Computed values

| compound | symmetry | system | theory | remark | result |
|---|---|---|---|---|---|
| LaIrCoSi2 | I-4m2 | neutral Si-on-Co antisite, 25-atom cell | r2SCAN+rVV10 | - | average DOS within approximately ±0.4 eV of the Fermi level 0.476 states/eV per atom |
| CrWCN | P3m1, trigonal | (11-20) surface plane, t_film = 7.0 Å | MACE-MPA-0 (machine-learned potential) | - | specific surface energy 2.60 J m-2 |
| intermetallic Ta8Pd | I4/mmm, tetragonal | - | r²SCAN | - | cell parameter a 9.689 Å; unit-cell edge length c 3.381 Å; density ρ 16.26 g cm⁻³; mean nearest-neighbour distance 2.833 Å; minimum interatomic distance 2.828 Å |
| intermetallic Fe4CoPt3 | C2/m, monoclinic | substitutional Pd on the Pt site (Pd_Pt) (next to 4 Co and 8 Fe), 1-in-12 replacement | MACE-MPA-0 (machine-learned potential) | - | energy of substitution 0.58 eV |
| Hf4IrRh3As4 (hafnium iridium rhodium arsenide) | P-43m, cubic | - | PBEsol | doubtful: the gap is so narrow that the bands may be inverted | harmonic mean of the directional hole effective masses 0.197 m_0 |
| Sc8As3Se4 | C2/m, monoclinic | substitutional Sn on the As site (Sn_As) (site 2 of 2), 1-in-6 replacement | HSE06 | doubtful: it includes the strain energy of another functional's geometry | energy of substitution 2.30 eV |
| Ag2HgSiSeTe3 | Cm, monoclinic | (010) surface plane, t_film = 8.8 Å | HISS | - | calculated minimum direct energy gap 2.302 eV |
| GeSi5 | C222, orthorhombic | neutral Si monovacancy (V_Si) (site 1 of 7), supercell of 48 atoms | r²SCAN | - | mean outward relaxation of the nearest neighbours around the defect -0.240 Å; largest displacement magnitude among host-lattice atoms 0.327 Å |
| intermetallic LaNiCu2 | P-1, triclinic | (001) surface plane, t_film = 12.0 Å | PBEsol | - | work function 4.23 eV |
| CsLi2Sb (cesium lithium antimonide) | Pmmn, orthorhombic | (100) surface plane, t_film = 4.8 Å | r2SCAN+SOC | - | ionization energy 2.75 eV |
| Sc5GeS4 | I4/m | (110) surface, 11.7 Å film | WC | - | work function 2.80 eV |
| intermetallic RuSn2 | I4/mcm, tetragonal | substitutional Os on the Ru site (Os_Ru), 1-in-8 replacement | mBEEF | doubtful: it includes the strain energy of another functional's geometry | energy of substitution 0.95 eV |